Calculated properties

[SG4] BiSc6O12 (10-11) surface [R-3, No. 148], t_film = 11.9 Å: mean density of states in a window of roughly ±0.2 eV centred on E_F = 0.493 states/eV per atom
[optPBE-vdW] W4Ta2Ti (001) surface [C2/m, No. 12], t_film = 21.3 Å: mean density of states in a window of roughly ±0.2 eV centred on E_F = 0.774 states/eV per atom
[rVV10] VSe2 [Cmce], sheet, 2 layers: mean density of states in a window of roughly ±0.2 eV centred on E_F = 0.274 states/eV per atom, spin polarisation near the Fermi level = -71.52 %, highest spin moment of any atom = 0.960 Bohr magnetons
[PBEsol] Sc2MgO (11-20) surface [R3m, No. 160], t_film = 9.6 Å: mean density of states in a window of roughly ±0.2 eV centred on E_F = 0.944 states/eV per atom
[PBEsol] Hf2Si, (100) film, about 10 Å thick, with Nb for the outermost Hf: mean density of states in a window of roughly ±0.2 eV centred on E_F = 0.953 states/eV per atom
[HSE06] Pd3Pt4 (100) surface [Immm, No. 71], t_film = 4.1 Å: mean density of states in a window of roughly ±0.2 eV centred on E_F = 1.355 states/eV per atom
[PBEsol] Pt5Cr (110) surface [P4/mmm, No. 123], t_film = 7.7 Å (remark: doubtful): mean density of states in a window of roughly ±0.2 eV centred on E_F = 1.254 states/eV per atom, spin polarisation near the Fermi level = -1.38 %, highest spin moment of any atom = 2.717 Bohr magnetons
[HSE06] IrRu (11-20) surface [P-6m2, No. 187], t_film = 6.8 Å: mean density of states in a window of roughly ±0.2 eV centred on E_F = 0.960 states/eV per atom